Simulation summary

Calculations on thermal ALD of platinum on Pt(111) with PtF6 as the precursor and 1,3-cyclohexadiene as the co-reactant (doses: 10 Pa for 2 s then 100 Pa for 10 s, with 5 s purges, chd: 1,3-cyclohexadiene) with a mean-field microkinetic model on rev-vdW-DF2 (worse than guessing on published processes) (remark: this model missed its lab check; no growth of Pt; that may be false, as this functional puts deposition too far uphill) yield a net growth per cycle (GPC) of Pt at 200 °C of 0.00 atoms/nm².